Q: What does DFT-HSE06 give for a pair made of a Zr-on-Al substitution and a Zn-on-Al substitution (Zr_{Al}–Zn_{Al}) in alpha-Al2O3 [No. 167] (charge +1, spin 1/2, about C1 symmetry, nucleus: O with 4 Al at 1.88 to 2.04 Å, 2.42 Å from the atom with the most spin)?
A: The ¹⁷O A-tensor eigenvalue of smallest magnitude is 4.77 MHz, the intermediate-magnitude principal value of the ¹⁷O hyperfine tensor is 4.92 MHz, the ¹⁷O A-tensor eigenvalue of largest magnitude is -92.8 MHz and the core spin-polarisation contribution to A_iso(¹⁷O) is 27.2 MHz.

Q: What does DFT-HSE06 give for a Ru-on-Zr substitution (Ru_{Zr}) in baddeleyite (ZrO2) (charge +1, spin 3/2, about C1 symmetry, nucleus: O with 1 Ru at 2.04 Å and 3 Zr at 2.21 to 2.51 Å, 2.04 Å from the atom with the most spin)?
A: The ¹⁷O A-tensor eigenvalue of smallest magnitude is 3.18 MHz, the intermediate-magnitude principal value of the ¹⁷O hyperfine tensor is -5.92 MHz, the ¹⁷O A-tensor eigenvalue of largest magnitude is -8.36 MHz and the core spin-polarisation contribution to A_iso(¹⁷O) is 4.08 MHz.

Task: estimate the DFT-HSE06 result for La on Zr's site next to Sc on Hf's site in HfZrO4 [Pc] (polar orthorhombic phase, Hf and Zr in alternate (001) planes, charge -1, spin 1/2, about C1 symmetry, nucleus: O with 1 O at 2.09 Å, 1 Sc at 2.09 Å, 1 Zr at 2.09 Å and 1 La at 2.31 Å, with the most spin) (remark: this charge is never the stable one).
Answer: ¹⁷O A-tensor eigenvalue of smallest magnitude 26.1 MHz, intermediate-magnitude principal value of the ¹⁷O hyperfine tensor 27.4 MHz, ¹⁷O A-tensor eigenvalue of largest magnitude -240 MHz and core spin-polarisation contribution to A_iso(¹⁷O) 76.5 MHz

Task: estimate the DFT-HSE06 result for a pair made of a Ta-on-Hf substitution and a Sc-on-Hf substitution (Ta_{Hf}–Sc_{Hf}) in monoclinic HfO2 (charge +1, spin 1/2, about C1 symmetry, nucleus: O with 2 Hf at 2.03 to 2.11 Å and 1 Sc at 2.05 Å, 2.77 Å from the atom with the most spin).
Answer: ¹⁷O A-tensor eigenvalue of smallest magnitude -0.04 MHz, intermediate-magnitude principal value of the ¹⁷O hyperfine tensor -0.22 MHz, ¹⁷O A-tensor eigenvalue of largest magnitude -18.8 MHz and core spin-polarisation contribution to A_iso(¹⁷O) 5.12 MHz